Computed values

K2AgCaBr5 (Cmc21) by r²SCAN+rVV10 -> me* (DOS) 0.37 m_e, electron effective density of states (Nc) at room temperature 5.6e+18 cm⁻³, energy distance from the lowest conduction band to the next 0.64 eV, hole effective mass 2.2 m_e, DOS effective mass m*_DOS (holes) 3.0 m_e, NV (300 K) 1.3e+20 cm⁻³
SrPd₂CuGa₄ (R3̄m) by r²SCAN -> volume-normalised absorption cross-section of a small spherical particle in water over 400–700 nm 26 μm²/μm³, volume-normalised absorption cross-section of a small spherical particle in water over 700–1350 nm 4.2 μm²/μm³